{"compound": "PbC7", "space_group": "P-6m2", "method": "GFN1-xTB (tight binding)", "remark": "doubtful: it relaxed to a cell whose proportions differ from the given one's by over 8%", "DOS within ~0.2 eV of E_F [states/eV per atom]": 0.152}
{"compound": "Ag5CrNi4O10", "space_group": "P-1", "method": "r2SCAN meta-GGA", "largest atomic spin magnetic moment [μB]": 2.990}
{"compound": "HfTaMoC3", "space_group": "C2", "method": "DFT (PBE)", "cell parameter a [Å]": 5.505, "b [Å]": 9.520, "c lattice constant [Å]": 3.172, "mass per unit volume [g/cm^3]": 12.01, "avg. NN distance r_NN [Å]": 2.230}
{"compound": "SrCaSn2O6", "space_group": "Fm-3m", "system": "at 5 GPa", "method": "r2SCAN meta-GGA", "remark": "doubtful", "reciprocal of the direction-averaged inverse hole effective mass [mₑ]": 1.013}
{"compound": "molybdenum ditelluride", "system": "atomically thin sheet, isotropic in-plane strain of -0.5%", "method": "DFT (PBE)", "electron affinity (EA) [eV]": 3.7}
{"compound": "FeOCl-type zirconium nitride bromide", "system": "biaxially strained by -0.8% in the (001) plane", "method": "r2SCAN+D3(BJ)", "conduction-band effective mass [mₑ]": 0.52}
{"compound": "Fe3Co4Ni2Si3", "space_group": "P-3m1", "method": "AM05", "total magnetic moment per atom [μ_B/atom]": 1.1}
{"compound": "SrMn2As2", "space_group": "P-3m1", "system": "spin-paired calculation", "method": "DFT (PBEsol)", "cell parameter a [Å]": 3.816, "c lattice constant [Å]": 7.404, "mass per unit volume [g/cm^3]": 6.178, "avg. NN distance r_NN [Å]": 2.407}
{"compound": "WMoSSe3", "space_group": "Pmn21", "method": "PET-MAD-S 1.6+D3(BJ) (machine-learned potential)", "volume per atom [Å3/atom]": 20}
{"compound": "manganese tungstate", "space_group": "P2/c", "system": "spin-paired calculation", "method": "r2SCAN meta-GGA", "remark": "doubtful: it includes the strain energy of another functional's geometry", "total energy relative to the ferromagnetically initialized calculation [meV per Mn atom]": 2752}
{"compound": "L21 TiAlRu2", "method": "DFT-LDA", "DOS within ~0.2 eV of E_F [states/eV per atom]": 0.875, "average electron speed at the Fermi level [10⁵ m/s]": 3.410}
{"compound": "WSeTe", "space_group": "P3m1", "method": "HSE06 hybrid DFT", "calculated VBM–CBM gap [eV]": 1.0}
{"compound": "CsCl-type ruthenium aluminide", "system": "biaxially strained by -1% in the (001) plane", "method": "DFT (PBEsol)", "mass per unit volume [g/cm^3]": 8.145, "avg. NN distance r_NN [Å]": 2.569, "minimum distance from Al to its nearest neighbors [Å]": 2.569, "maximum distance from Al to its first-shell neighbors [Å]": 2.569, "strain component in the direction normal to (001) [%]": 1.022, "measured": "unstrained RuAl (CsCl type (B2), Pm-3m): density = 7.87 g/cm³ (theoretical density)"}
{"compound": "Eu2Ni3Al5", "space_group": "Ibam", "method": "PBE+U", "cell parameter a [Å]": 10.25, "b [Å]": 12.47, "c lattice constant [Å]": 5.634}
{"compound": "ordered WSe0.25S1.75", "space_group": "Cm", "system": "biaxially strained by -2% in the (100) plane", "method": "GFN1-xTB (tight binding)", "remark": "doubtful: it relaxed to a cell whose proportions differ from the given one's by over 8%", "conduction-band effective mass [mₑ]": 0.63}
{"compound": "Li2TaNbO6", "space_group": "C2/c", "method": "DFT-LDA", "reciprocal of the direction-averaged inverse hole effective mass [mₑ]": 1.574}